First-principles data

SiClF3 adsorbed on Si-terminated tetragonal WSi2(112)
functional: rev-vdW-DF2
remark: this method missed its lab check
energy of adsorption (negative = exothermic): -0.28 eV
formation energy relative to HF(g), SiH4(g), HCl(g) and H2(g): -4.92 eV

Al(CH3CH(CH2)CH3)2(acac) adsorbed on Al/Co-terminated CoAl(110), acac: acetylacetonate
functional: r2SCAN+rVV10//rev-vdW-DF2
remark: the same calculation in rev-vdW-DF2 missed its lab check; the slab's lower magnetic state isn't used
energy of adsorption (negative = exothermic): -2.36 eV
formation energy relative to Al(s), CH4(g), H2O(g) and H2(g): 7.41 eV

AlMe2(OiPr) adsorbed on Si(100)-(2×1), with one F on each dimer atom, coverage 0.85 per nm², intact
functional: r2SCAN+rVV10
remark: not checked against measurements; counts from the monomer, though the vapour can be largely dimers; at best metastable, as a reacted form is lower in r2SCAN+rVV10
adsorption energy, defined as E(adsorbate/surface) − E(surface) − E(free adsorbate): -1.29 eV

MoOF3/Mo(111) adsorption system
functional: RPBE//rev-vdW-DF2
remark: the same calculation in rev-vdW-DF2 missed its lab check; some starts fell apart, so it may be short-lived
energy of adsorption (negative = exothermic): -4.08 eV
formation energy relative to Mo(s), HF(g), H2O(g) and H2(g): -4.33 eV

Cl(ads) on amorphous InGaZnO4, OH coverage 6.9 groups/nm², surface coverage 0.86 /nm²
functional: RPBE-D3//r2SCAN+rVV10
remark: not checked against measurements; one small patch, and a learned potential made the glass; the surface is metastable, as it has a lower form
adsorption energy, defined as E(adsorbate/surface) − E(surface) − E(free adsorbate): -1.14 eV
E_ads (vs. ½ Cl2): 0.16 eV

Co(iPr-amd)2 adsorbed on Si-terminated CoSi2(111) precovered with 16.1 Si per nm², 1.49 nm² cell, iPr-amd: N,N'-diisopropylacetamidinate
functional: r2SCAN+rVV10//rev-vdW-DF2
remark: the same calculation in rev-vdW-DF2 missed its lab check on clean surfaces; may be bound too weakly, as this method favours another spin
energy of adsorption (negative = exothermic): -1.28 eV

HCOOH on (2×1) Si0.5Ge0.5(100) with the dimer dangling bonds saturated by chlorine, one Cl per dimer atom, adsorbed as the whole molecule, 0.82 per square nanometre
functional: ωB97M-V//r2SCAN+rVV10
remark: not checked against measurements; one random arrangement of the alloy
adsorption energy, defined as E(adsorbate/surface) − E(surface) − E(free adsorbate): -0.52 eV

SiCl4 adsorbed on single-layer MoSe2 without a substrate, adsorbed as the whole molecule, 0.66 per square nanometre
functional: r2SCAN+rVV10
remark: not checked against measurements
adsorption energy, defined as E(adsorbate/surface) − E(surface) − E(free adsorbate): -0.38 eV

AlCpCl2 adsorbed on Al-terminated γ-TiAl(110)
functional: RPBE//rev-vdW-DF2
remark: the same calculation in rev-vdW-DF2 missed its lab check
energy of adsorption (negative = exothermic): -0.83 eV
formation energy relative to Al(s), CH4(g), HCl(g) and H2(g): 3.60 eV

hexafluoroacetylacetone (enol) adsorbed on bare θ-TaN(0001), ending in Ta, adsorbed as the whole molecule, 1.12 per square nanometre
functional: rev-vdW-DF2
remark: the same calculation in r2SCAN+rVV10 missed its lab check; the surface is metastable, as it has a lower form; at best metastable, as a reacted form is lower in r2SCAN+rVV10
adsorption energy, defined as E(adsorbate/surface) − E(surface) − E(free adsorbate): -4.23 eV

N2 on Si-terminated TaSi2(10-12)
functional: RPBE//rev-vdW-DF2
remark: the same calculation in rev-vdW-DF2 missed its lab check
energy of adsorption (negative = exothermic): 0.02 eV
ΔE_form (ref. NH3(g) and H2(g)): 1.63 eV

NH3 on amorphous Si3N4 (4.3 F and 4.3 NH per nm²), adsorbed as the whole molecule, 0.86 per square nanometre
functional: ωB97M-V//r2SCAN+rVV10
remark: not checked against measurements; one small patch, and a learned potential made the glass; the surface is metastable, as it has a lower form
adsorption energy, defined as E(adsorbate/surface) − E(surface) − E(free adsorbate): -0.75 eV

SF4 on hydroxylated anatase TiO2(001) with 4.7 terminal OH per nm², adsorbed as the whole molecule, 0.78 per square nanometre
functional: RPBE-D3//r2SCAN+rVV10
remark: not checked against measurements; the real surface's reconstruction is left out; at best metastable, as a reacted form is lower in r2SCAN+rVV10
adsorption energy, defined as E(adsorbate/surface) − E(surface) − E(free adsorbate): -0.45 eV

TiBr4 adsorbed on Ir(111), with a quarter layer of O in fcc hollows (2×2), coverage 0.98 per nm², intact
functional: r2SCAN+rVV10
remark: not checked against measurements; at best metastable, as a reacted form is lower in r2SCAN+rVV10; a bond of the surface opens
adsorption energy, defined as E(adsorbate/surface) − E(surface) − E(free adsorbate): -3.10 eV

atomic H adsorbed on TiN(111), with a full layer of O in the places of the next N, surface coverage 1.08 /nm²
functional: r2SCAN+rVV10
remark: not checked against measurements; an idealized termination
adsorption energy, defined as E(adsorbate/surface) − E(surface) − E(free adsorbate): -2.37 eV
E_ads (vs. ½ H2): -0.03 eV

MeSO3H adsorbed on amorphous SiO2 with 2.1 OSiMe3 and 2.1 OH per nm², adsorbed as the whole molecule, 0.69 per square nanometre
functional: r2SCAN+rVV10
remark: not checked against measurements; distant slab atoms move, so it may depend on the cell's size; one small patch, and a learned potential made the glass; the surface is metastable, as it has a lower form
adsorption energy, defined as E(adsorbate/surface) − E(surface) − E(free adsorbate): -0.97 eV